According to TASK, V_O + N near the interface of a-Al₂O₃ on a-In₃GaZn₂O₈ (2.6 Å into the amorphous In3GaZn2O8 from interface 1) (remark: one site in one model; shallow levels aren't counted; includes a wider rearrangement of the stack) has a stable charge state at the VBM of amorphous In₃GaZn₂O₈ of 3 e and an equilibrium defect charge in the n-type limit, EF = EC of amorphous In₃GaZn₂O₈ of -1 e.

At the TASK level, V_O defect in the interface region of a-HfO₂ on a-In₃GaZn₂O₈ (0.7 Å into the amorphous In3GaZn2O8 from interface 2, at a site bonded to 1 Hf + 3 In) (remark: one site in one model; shallow levels aren't counted; a lower structure may be missing) shows a stable charge state at the VBM of amorphous In₃GaZn₂O₈ of 2 e and an equilibrium defect charge in the n-type limit, EF = EC of amorphous In₃GaZn₂O₈ of 0.00 e.